DFT results

Formula & Space group & Case & Theory & Remark & Result \\
\hline
gaseous Ti(NEt2) & - & name: (diethylamido)titanium & ωB97M-V//ωB97X-D3(BJ) & not checked against measurements & anion VDE 0.80 eV \\
clean Si-Co-Si trilayer-terminated CoSi$_{2}$(111) & - & F atom (bonded to Si of the surface; one of 2 alike) of reacted F2 (split into 2 × F (on Si)), 0.91 nm⁻² coverage & PBEsol ΔSCF on r²SCAN+rVV10 geometries & its lab check passed, but had no case like this; other products may be lower & binding energy E$_{b}$ of the fluorine 1s level with respect to the Fermi energy after calibration to one experimental line 684.85 eV \\
the coincidence interface of tetragonal MoSi2(110) with two sheets of graphene & - & matched at 4:13 surface cells, rotated by 13.9°, graphene strained by 2.1% and 1.8% & r²SCAN+rVV10 & not checked against measurements; an idealized interface; its electronic or magnetic state is unsure & work of separation for cleavage within the MoSi$_{2}$, with its interfacial layer left attached 4.67 J/m^2 \\
the gas-phase reaction ZnHMe → ZnH + Me & - & - & PBE0-D3(BJ) & - & length of the Zn-C bond to the dissociating ligand before dissociation 1.926 angstrom; sum of Wiberg-Mayer bond orders to the leaving ligand 0.51; relaxed force constant of the cleaved bond, before cleavage 231 N/m; sum of Bader atomic charges over the leaving ligand in the reactant -0.40 e; vertical bond dissociation energy, electronic energy only 352 kJ/mol \\
clean Rh(111) & - & surface Rh atom (bonded to H and 9 Rh, and to S of the adsorbate; 0.1 Å above the adsorbate-free surface's top heavy atom; one of 2 alike) beside reacted H2S (split into S (on Rh) and 2 × H (on Rh)), 1.01 nm⁻² coverage & r²SCAN+rVV10 & other products may be lower & Rh-H bond distance 1.82 angstrom; min. Rh-Rh bond distance 2.70 angstrom; longest Rh–Rh bond length 2.76 angstrom; Rh–S bond length to the adsorbate 2.24 angstrom \\
cubic Cu & Fm-3m & step running along the [1-12] direction on the (110) facet, vicinal model: unreconstructed (5 3 -1), single-height steps, terrace width = 4.1 Å & LDA on rescaled PBEsol geometries & the same calculation in r2SCAN+rVV10 missed its lab check & step formation energy E$_{step}$ per unit cell along the step 184 meV; ledge energy per unit length 42.5 meV/Å \\
hexagonal YAgSi & P-62m & r²SCAN geometry & LAK + Boltzmann transport with a constant mean free path & not checked against measurements & [ρ(B) − ρ(0)]/ρ(0) (orbital, B ⊥ J, mean of three axes, Bλ = 100 T nm) 3.5 %; [ρ(B) − ρ(0)]/ρ(0) (orbital, B ⊥ J, mean of three axes, Bλ = 1000 T nm) 140 %; longitudinal Lorentz-force magnetoresistance Δρ/ρ$_{0}$ (three-axis mean, B × mean free path = 100 T nm) 1.1 %; longitudinal Lorentz-force magnetoresistance Δρ/ρ$_{0}$ (three-axis mean, B × mean free path = 1000 T nm) 20 % \\
process e⁻ + RuF(CO)$_{2}$ → RuF(CO)⁻ + CO (DEA, gas phase) & - & - & B2GP-PLYP-D3(BJ)//ωB97X-D3(BJ) & not checked against measurements & thermochemical onset at 0 K -0.02 eV \\
α-cristobalite SiO2(101) with 4.9 F per nm² & - & C atom (bonded to 3 H and N; one of 2 alike) of intact adsorbed HNMe2, coverage 0.61 per nm² & r²SCAN+rVV10 & - & C-H bond distance 1.09 angstrom; C-N bond distance 1.48 angstrom; height h above the top non-H atom of the adsorbate-free slab 1.2 angstrom \\
AlH(CH$_{3}$)$_{2}$* → AlH(CH$_{3}$)* + CH$_{3}$* on Al-terminated Al$_{3}$Ti(110) & - & - & rev-vdW-DF2 & this method puts whole depositions too far uphill & ΔE$_{rxn}$ (species adsorbed separately) 0.04 eV \\
tetragonal ZrSiO$_{4}$ & I4$_{1}$/amd & O-site vacancy, charge -1, spin 1/2, about Cs symmetry, nucleus: Zr with 7 O at 2.21 to 2.37 Å, with the most spin & DD-PBE0 on HSE06 geometries & not checked against measurements & ⁹¹Zr quadrupole coupling constant C$_{Q}$ 42.0 MHz \\
bare Si(100), with buckled dimers (p(2×2)) & - & surface Si atom (bonded to 3 Si, and to Cl of the adsorbate; 0.3 Å below the adsorbate-free surface's top heavy atom; one of 2 alike) beside reacted NbCl5 (split into Cl2Nb (on Si) and 3 × Cl (on Si)), coverage 0.85 per nm² & PBEsol ΔSCF on r²SCAN+rVV10 geometries & its lab check passed, but had no case like this; other products may be lower & Si 2p3/2 XPS binding energy referred to the vacuum level of the surface before adsorption and calibrated to a single measured peak 105.06 eV; XPS chemical shift of Si 2p3/2 from the substrate component 0.72 eV \\
isolated S adatom on an unsupported GaS monolayer & - & - & r²SCAN+rVV10+SOC & the same atoms are lower as another defect; such values missed their lab check & (+/0) thermodynamic transition level above the valence band edge -0.11 eV; (+/0) thermodynamic transition level below the conduction band edge 2.91 eV; absolute (+1/0) transition level (vacuum level = 0) -6.60 eV; (0/−) thermodynamic transition level above the valence band edge 3.00 eV; (0/−) thermodynamic transition level below the conduction band edge -0.20 eV; absolute (0/-1) transition level (vacuum level = 0) -3.49 eV \\
zinc-blende AlP & - & B at an interstitial site & G0W0@r²SCAN + r²SCAN relaxation energies & a lower state may be missing; not converged with the cell's size; not checked against measurements & (+/0) thermodynamic transition level above the valence band edge 1.95 eV \\
V_O with added N near the a-Al$_{2}$O$_{3}$/a-InGa$_{3}$Zn$_{2}$O$_{8}$ interface & - & 0.4 Å deep in a-Al$_{2}$O$_{3}$, measured from interface 2 & DFT-HSE06 & one site in one model & net spin moment, q = +4 1 μ_B; nearest-neighbour distance of the N atom (N–O), q = +4 1.307 angstrom; net atomic charge on the N atom from IAO population analysis, charge state +4 0.04 e; largest atomic Hirshfeld spin population, on N, charge state +4 0.58 μ_B \\
pair of neutral Ca and Mo atoms in vacuum & - & lowest electronic state found, relative to the separated-atom limit & scalar-relativistic PBE0 & not checked against measurements & pair potential V(r) at r = 1.2 Å 50.58 eV; pair potential V(r) at r = 1.3 Å 32.84 eV; pair potential V(r) at r = 1.4 Å 20.98 eV; pair potential V(r) at r = 1.5 Å 13.25 eV; pair potential V(r) at r = 1.6 Å 8.324 eV; pair potential V(r) at r = 1.8 Å 3.575 eV \\